Calculated properties

hcp Au in P63/mmc, Pd substituting for Au, 1 in 36 by MACE-MPA-0 (machine-learned potential) -> substitution energy E_sub -0.30 eV
hexagonal tantalum tungsten selenide (TaWSe4) in P-6m2, No. 187, S substituting for Se (next to 3 W), 1 in every 16 substituted by PBE+D3(BJ) -> substitution energy E_sub -0.48 eV